transition-state theory on r2SCAN+rVV10 predicts that the reaction O-H* + Hf(MeCp)2Me2 → O-Hf(MeCp)2Me* + CH4 (Hf(MeCp)2Me2 = dimethylbis(methylcyclopentadienyl)hafnium) at a full inhibitor layer of acetic acid (bound by AcOH + OH* → C2H3O2* + H2O; 3.4 per nm²) on amorphous SiO2 with 4.1 OH per nm² (1.45 nm² cell, gas at 10 Pa) (remark: not checked against measurements; one patch of a glass that a learned potential made; the slab has a lower form; with estimated vibrations) has a log10 of the frequency factor for reaction of the adsorbed molecule in s⁻¹ at 250 °C of 12.3 and a log10 of the first-order rate constant for reaction of the adsorbed species, in s⁻¹, at 250 °C of -2.6.
r²SCAN predicts that one Cl atom replacing one O atom in a-InGaZnO4 at a reduced density of 5.24 g/cm³ (charge -1, as a chloride ion, with two electrons trapped near it, with Cl bonded to Zn at 2.51 Å, Ga at 2.52 Å) (remark: a learned potential made the glass) has a highest defect-mode frequency in the harmonic, fixed-host approximation of 175 cm⁻¹ and a Bader charge of that Cl of -0.69 e.